Simulation summary

Sn2PtSe3S3 (P1) was studied in r2SCAN+rVV10, where its electron effective mass m* equals 0.46 mₑ.
Within PBEsol, GeHfO3 (R3m) is found to have an electron effective mass m* of 0.63 mₑ.
ordered LiNaSe0.5Te0.5 (P4mm) was studied in LAK, where its electron effective mass m* equals 0.30 mₑ.
BaAl2Se4 (I4/m) was studied in PBEsol, where its electron effective mass m* equals 0.47 mₑ.
Within rVV10, ZrHf2SSe5 (P3m1) is found to have an electron effective mass m* of 0.49 mₑ.
YZnSbS (R-3m) was studied in r2SCAN+D3(BJ), where its electron effective mass m* equals 0.11 mₑ.
Within rMS-RPBEl, In3YSb2Se6 (Cm) (remark: doubtful) is found to have an electron effective mass m* of 0.29 mₑ.
BiNbO4 (P2/c) was studied in PBEsol, where its electron effective mass m* equals 1.05 mₑ.
Within HSE06, ZnIn2Se4 (P-42m) is found to have an electron effective mass m* of 0.15 mₑ.
Within r2SCAN+rVV10, Cs2AlVTe4 (C2) is found to have an electron effective mass m* of 1.82 mₑ.
Within r2SCAN+rVV10, Sn2PbSiO8 (C2/m) is found to have an electron effective mass m* of 0.22 mₑ.
ordered AlP0.2As0.8 (I-4m2) was studied in rev-vdW-DF2 (remark: doubtful), where its electron effective mass m* equals 0.39 mₑ.
Within PBEsol, SrAgAsO4 (Cmcm) is found to have an electron effective mass m* of 0.36 mₑ.
SrCd2F6 (P-31m) was studied in vdW-DF3-opt2, where its electron effective mass m* equals 0.54 mₑ.
Within LDA, ordered Mg0.25Cd0.5Zn0.25O (Pm) is found to have an electron effective mass m* of 0.14 mₑ.
ordered SrSe0.2S0.6Te0.2 (Cm) was studied in r2SCAN (remark: doubtful), where its electron effective mass m* equals 0.41 mₑ.